First-principles data

tetragonal Ge (P4_32_12, tetragonal), Cd substitutional (CdGe) (site 1 of 2), 1/48 substitution / r²SCAN / substitutional energy: 1.6 eV
Ga4Al4Te3Se5 (P3m1), Cl substituting for Se (site 2 of 5), 1 in 20 / PBEsol+D3 (remark: doubtful: it includes the strain energy of another functional's geometry) / substitutional energy: 0.3 eV
hexagonal Al3 Hf2 Zr2 (P6/mmm, hexagonal), Ta incorporated on the Zr sublattice (TaZr), 1/12 substitution / MS-B86bl (remark: doubtful: it includes the strain energy of another functional's geometry) / substitutional energy: 0.8 eV
Ba4GeTeI2 (P2/m), Si substituting for Ge, 1 in 4 / HSE (remark: doubtful: it includes the strain energy of another functional's geometry) / substitutional energy: 0.5 eV
rhombohedral Mo3 Te4 (R-3, rhombohedral), Br incorporated on the Te sublattice (BrTe) (3-fold site), 1/16 substitution / SevenNet-l3i5 (machine-learned potential) / substitutional energy: -0.6 eV
rhombohedral Cd1 Hg1 Te4 Zn2 (R3m, rhombohedral), Mg incorporated on the Zn sublattice (MgZn) (site 2 of 2), 1/8 substitution / r²SCAN / substitutional energy: -1.0 eV
trigonal Fe1 Pd1 Te2 (P-3m1, trigonal), Cu incorporated on the Pd sublattice (CuPd), 1/9 substitution / SevenNet-0 (machine-learned potential) / substitutional energy: 0.6 eV
orthorhombic Al1 Y4 Zn3 (Pmmm, orthorhombic), Zr incorporated on the Y sublattice (ZrY) (next to 2 Al and 6 Zn), 1/16 substitution / HSE / substitutional energy: 0.5 eV
monoclinic Ge3 Si2 Sn3 (Pm, monoclinic), Al incorporated on the Sn sublattice (AlSn) (next to 3 Ge and 1 Sn), 1/12 substitution / PET-MAD-S 1.6 (machine-learned potential) / substitutional energy: -0.1 eV
LaCuPdSb2 (Cmme), In substituting for Sb (4-fold site), 1 in 12 / GGA-PBEsol / substitutional energy: 0.0 eV
monoclinic Ru1 V11 (C2/m, monoclinic), Mn incorporated on the vanadium sublattice (Mn_V) (site 1 of 5), 1/22 substitution / r²SCAN / substitutional energy: -0.2 eV
Sc5Ir6Sn (C2/m), Nb substituting for Sc (site 2 of 3), 1 in 10 / r2SCAN+SOC / substitutional energy: 1.4 eV